First-principles data

1. Cs5AuO2Se in P4/mmm, Au-site Zn (ZnAu), on 1 of 4 sublattice sites: DSH (remark: doubtful) total magnetization of the cell 1 Bohr magnetons
2. LaAgCdP2 in P3m1, Ag-site Co (CoAg), on 1 of 9 sublattice sites: r2SCAN+rVV10 total magnetization of the cell 2 Bohr magnetons, max. atomic spin moment ms 1.878 Bohr magnetons